Calculated properties

Calculations on SnAlSe2 (I4/mcm, no. 140) with DFT (r2SCAN) yield a V/N of 27 Å³/atom.

With DFT-PBEsol, we obtain for PbCdF6 (R-3, no. 148) (constrained to the CdRhF6 lattice) a lowest Γ-point phonon frequency excluding acoustic modes (imaginary reported as negative) of 77.52 cm-1.

With hybrid DFT (HSE06), we obtain for SiGe2 (Imm2) an E_f of 0.0 eV/atom.

Calculations on BiLaO2I2 (P4mm, no. 99) with DFT-PBEsol yield a lowest Γ-point phonon frequency excluding acoustic modes (imaginary reported as negative) of 40.04 cm-1, an orientationally averaged electronic relative permittivity ε_r,∞ of 6.491, a directionally averaged lattice thermal conductivity κ_L at 300 K of 3.061 W/(m K), a lattice thermal conductivity perpendicular to the c axis at 300 K of 4.447 W/(m K), a c-axis lattice thermal conductivity at 300 K of 0.290 W/(m K) and an isotopically pure lattice thermal conductivity κ_pure at 300 K, averaged over x, y and z of 3.062 W/(m K).

Calculations on wurtzite AlN (P63mc) (+1% uniaxial strain along [0001]) with SCAN+rVV10 yield a strain energy E_s of 1.031 meV atom⁻¹ and an axial stress under uniaxial loading (tensile positive) of 3.566 GPa.

With SevenNet-l3i5 (machine-learned potential), we obtain for ordered Sn0.375Ge0.625 (Pmm2, no. 25) (remark: without LO-TO splitting) a highest phonon wavenumber at q = 0 (without LO–TO splitting) of 222 cm-1.

With PET-OMat-S (machine-learned potential), we obtain for LuCaNaH6 (P-6, no. 174) a lowest Γ-point phonon frequency excluding acoustic modes (imaginary reported as negative) of 41.34 cm-1.

With DFT (r2SCAN), we obtain for Ni3PdGa8 (Pm-3m) an E_f of -0.4 eV/atom.

Calculations on ordered Sn0.5Si0.125Ge0.375 (R3m, no. 160) with DFT (LDA) yield a V/N of 27 Å³/atom.

With r2SCAN-L, we obtain for Pd2HfMg (Fm-3m, no. 225) (biaxial ε_∥ = +2%, (111) plane) a calculated band gap E_g of 0.0 eV.

Calculations on Ag2SiSe3 (P21/c, no. 14) (-3.6% [010] uniaxial strain, lateral dimensions fixed) with DFT-PBEsol (remark: without LO-TO splitting) yield a highest phonon wavenumber at q = 0 (without LO–TO splitting) of 453 cm-1.

Calculations on Sc6Al2O (Fm-3m) with hybrid DFT (HSE06) yield a V/N of 19 Å³/atom.